First-principles data

| Formula | Space group | Functional | Volume in a learned potential, at its own relaxed structure [Å³ per atom] | Formation energy in a learned potential, at its own relaxed structures [eV per atom] | Energy above rivals in a learned potential, at its own relaxed structures [meV per atom] |
|---|---|---|---|---|---|
| UMnC2 | Pnma | the learned potential PET-OMATPES, at its own relaxed structure and not DFT's | 11.83 | -0.220 | 25 |
| Cu4S11Zr5 | R-3m, #166 | the learned potential PET-MAD, at its own relaxed structure and not DFT's | 20.17 | -1.263 | 136 |
| CaMnSiTe4 | I-4, #82 | the learned potential PET-OMATPES, at its own relaxed structure and not DFT's | 32.14 | -0.722 | 70 |
| ClH3O3U | C2, #5 | the learned potential PET-OMATPES, at its own relaxed structure and not DFT's | 11.30 | -1.887 | 79 |
| CdMg3PdRh | F-43m, #216 | the learned potential PET-MAD, at its own relaxed structure and not DFT's | 18.31 | -0.402 | 88 |
| Na4O10U3 | I4/mmm, #139 | the learned potential PET-OMATPES, at its own relaxed structure and not DFT's | 15.32 | -2.851 | 181 |
| Cr4GeMnSe8 | F-43m, #216 | the learned potential PET-OMATPES, at its own relaxed structure and not DFT's | 22.11 | -0.845 | 23 |
| B6Ni20Th3 | Fm-3m, #225 | the learned potential PET-OMATPES, at its own relaxed structure and not DFT's | 11.10 | -0.325 | 65 |
| Fe2K3O6Sc | P-3m1, #164 | the learned potential PET-OMATPES, at its own relaxed structure and not DFT's | 17.00 | -1.988 | 164 |
| CuNbS3 | C2/m, #12 | the learned potential PET-MAD, at its own relaxed structure and not DFT's | 20.49 | -0.863 | 22 |
| MgSe3Zr | Fddd, #70 | the learned potential PET-MAD, at its own relaxed structure and not DFT's | 24.28 | -1.496 | 39 |
| Gd3InO6 | C2/m, #12 | the learned potential PET-OMATPES, at its own relaxed structure and not DFT's | 14.00 | -3.232 | 30 |